DFT results

MnCo3Ga4 (space group P4/mmm), (111) surface; r2SCAN meta-GGA; E$_{surf}$: 1.56 J m-2
Sr2Ag12Al5 (space group R-3m); r2SCAN meta-GGA; volume: 19.2 Å3/atom
Pt$_{2}$Y$_{6}$C (space group P2$_{1}$/c, monoclinic); Boltzmann equation in the hybrid HSE06; coherence fraction κ$_{C}$/κ$_{L}$ at 300 K (HSE06, BTE): 16.11 %; mean ratio of phonon linewidth to phonon frequency at 300 K from the Boltzmann equation with HSE06 force constants: 2.94 %
(1 2 1)-oriented HgBaS$_{2}$ surface (space group Pmc2$_{1}$, orthorhombic); r2SCAN meta-GGA; E$_{surf}$: 0.44 J m-2
CdAg$_{2}$SiO$_{4}$ (space group I-4, tetragonal); HSE06 with independent particles; ion-clamped IPA dielectric constant computed on HSE06 bands: 3.79; absorption coefficient α at λ = 248 nm from the HSE06 band structure: 17.10 per μm
InZn$_{2}$PN$_{4}$ (space group I-4, tetragonal); HSE06 hybrid DFT; theoretical bandgap energy: 2.80 eV
RbLa3Te4 (space group P63/mmc); r²SCAN+rVV10, with independent particles; k$_{film}$(365 nm): 0.81; n$_{film}$(365 nm): 2.87
W$_{2}$Si (space group P-31m, trigonal); r2SCAN meta-GGA; ρ: 12.40 g/cc; decomposition energy (negative if stable): 745 meV per atom; cohesion energy: 6.29 eV per atom; electronic density of states at the Fermi level N(E$_{F}$): 0.33 per eV per atom
In$_{3}$PTe$_{3}$ (space group Pmn2$_{1}$, orthorhombic); r²SCAN+rVV10; ρ: 5.51 g/cc; decomposition energy (negative if stable): 16 meV per atom; cohesion energy: 3.10 eV per atom
Cs3OsO4 (space group Pnma); Meep, on r²SCAN with the gap of HSE06; contrast of the reticle's dense line/space pattern: 99.5 %; best focus (BF) difference between two pitches on the photomask: 6.2 nm
Nb2Zn3Al (space group R-3m); r2SCAN meta-GGA; volume: 14.9 Å3/atom
ZnAu$_{5}$Sr (space group I-4m2, tetragonal); r2SCAN meta-GGA; magnetization M: 0.00 μ_B/atom